First-principles data

polar orthorhombic (Pca21) Hf0.5Zr0.5O2, (001) film at +3% biaxial strain, one quasi-random Hf16Zr16O64 cell, uniform polarization reversal with oxygen crossing the cation planes, through Pbcm; r²SCAN (remark: not checked against measurements); switching barrier: 183.4 meV per formula unit; spontaneous polarization (half the charge switched along c): 76.2 μC/cm²
polar orthorhombic Hf$_{0.5}$Zr$_{0.5}$O$_2$ (space group 29) with cation-site B at 12.5% and compensating O vacancies on 3.12% of the O sublattice, stress-free, one quasi-random Hf14Zr14B4O62 cell, lowest unconstrained path found for polarization reversal in 32 formula units; HSE06 on r2SCAN+rVV10 geometries (remark: not checked against measurements); switching barrier: 63.4 meV per formula unit
polar orthorhombic (Pca21) ZrO2 with Ge on 12.5% of the cation sites, with the dopants clustered on neighbouring sites, stress-free, Zr28Ge4O64 cell, uniform polarization reversal through the tetragonal structure; HSE06 on r2SCAN+rVV10 geometries (remark: not checked against measurements); switching barrier: 25.6 meV per formula unit
polar orthorhombic Hf$_{0.5}$Zr$_{0.5}$O$_2$ (space group 29) with cation-site Ca at 6.25% and compensating O vacancies on 3.12% of the O sublattice, stress-free, one quasi-random Hf15Zr15Ca2O62 cell, uniform polarization reversal with oxygen crossing the cation planes, through Pbcm; GGA-PBEsol (remark: not checked against measurements); switching barrier: 142.2 meV per formula unit; energy of the reversed state relative to the start, with the dopants left in place: 1.1 meV per formula unit; spontaneous polarization (half the charge switched along c): 63.9 μC/cm²
polar orthorhombic (Pca21) Hf0.5Zr0.5O2 with Ce on 6.25% of the cation sites, (111) film at +2% biaxial strain, one quasi-random Hf15Zr15Ce2O64 cell, uniform polarization reversal through the tetragonal structure; HSE06 on r2SCAN+rVV10 geometries (remark: not checked against measurements; the tetragonal structure is distorted); switching barrier: 33.8 meV per formula unit
polar orthorhombic HfO$_2$ (space group 29) with cation-site Sr at 3.12% and compensating O vacancies on 1.56% of the O sublattice, (001) film at -2% biaxial strain, one quasi-random Hf31SrO63 cell, uniform polarization reversal with the polar and spacer layers swapping roles; HSE06 on r2SCAN+rVV10 geometries (remark: not checked against measurements); switching barrier: 79.2 meV per formula unit
polar orthorhombic ZrO$_2$ (space group 29) with cation-site Dy at 6.25% and compensating O vacancies on 1.56% of the O sublattice, stress-free, one quasi-random Zr30Dy2O63 cell, uniform polarization reversal with oxygen crossing the cation planes, through Pbcm; r2SCAN+rVV10 (remark: not checked against measurements); switching barrier: 131.4 meV per formula unit; energy of the reversed state relative to the start, with the dopants left in place: 2.6 meV per formula unit; spontaneous polarization (half the charge switched along c): 66.5 μC/cm²
polar orthorhombic HfO$_2$ (space group 29) with cation-site Sc at 6.25% and compensating O vacancies on 1.56% of the O sublattice, (001) film at -3% biaxial strain, one quasi-random Hf30Sc2O63 cell, uniform polarization reversal through the tetragonal structure; HSE06 on r2SCAN+rVV10 geometries (remark: not checked against measurements); switching barrier: 60.3 meV per formula unit
Pca2₁ HfO$_2$ with Y on 12.5% and Nb on 12.5% of the cation sites, stress-free, one quasi-random Hf24Y4Nb4O64 cell, uniform polarization reversal with the polar and spacer layers swapping roles; GGA-PBEsol (remark: not checked against measurements; another path to the same state is lower); switching barrier: 69.5 meV per formula unit
polar orthorhombic ZrO$_2$ (space group 29) with cation-site Ca at 3.12% and compensating O vacancies on 1.56% of the O sublattice, (111) film at +2% biaxial strain, one quasi-random Zr31CaO63 cell, uniform polarization reversal through the tetragonal structure; LDA (remark: not checked against measurements); switching barrier: 14.6 meV per formula unit; energy of the reversed state relative to the start, with the dopants left in place: 7.0 meV per formula unit; spontaneous polarization (half the charge switched along c): 44.9 μC/cm²
polar orthorhombic ZrO$_2$ (space group 29) with cation-site Sc at 6.25% and compensating O vacancies on 1.56% of the O sublattice, (111) film at +2% biaxial strain, one quasi-random Zr30Sc2O63 cell, lowest unconstrained path found for polarization reversal in 32 formula units; HSE06 on r2SCAN+rVV10 geometries (remark: not checked against measurements); switching barrier: 11.4 meV per formula unit
wurtzite-structure AlN containing 16.7 at.% magnesium and 16.7 at.% hafnium relative to total cations, stress-free, one quasi-random Al32Mg8Hf8N48 cell, lowest unconstrained path found for polarization reversal in 48 formula units; r2SCAN+rVV10 (remark: not checked against measurements); switching barrier: 62.7 meV per formula unit
wurtzite GaN doped with 33.3% Sc on the cation sites, (0001) film at 0% biaxial strain, one quasi-random Ga32Sc16N48 cell, uniform polarization reversal through the layered hexagonal structure; r2SCAN+rVV10 (remark: not checked against measurements); switching barrier: 319.8 meV per formula unit; energy of the reversed state relative to the start, with the dopants left in place: 0.6 meV per formula unit
polar orthorhombic (Pca21) HfO$_2$ with Ce on 9.38% of the cation sites, stress-free, one quasi-random Hf29Ce3O64 cell, uniform polarization reversal with oxygen crossing the cation planes, through Pbcm; LDA (remark: not checked against measurements); switching barrier: 160.5 meV per formula unit; energy of the reversed state relative to the start, with the dopants left in place: -0.3 meV per formula unit; spontaneous polarization (half the charge switched along c): 70.5 μC/cm²
wurtzite Ga0.75Sc0.25N with In on 16.7% of the cation sites, stress-free, one quasi-random Ga28Sc12In8N48 cell, uniform polarization reversal through the layered hexagonal structure; r2SCAN+rVV10 (remark: not checked against measurements); switching barrier: 242.9 meV per formula unit; energy of the reversed state relative to the start, with the dopants left in place: 1.7 meV per formula unit; spontaneous polarization (half the charge switched along c): 117.4 μC/cm²
wurtzite GaN doped with 41.7% Sc on the cation sites, (0001) film at 0% biaxial strain, one quasi-random Ga28Sc20N48 cell, lowest unconstrained path found for polarization reversal in 48 formula units; GGA-PBEsol (remark: not checked against measurements); switching barrier: 69.5 meV per formula unit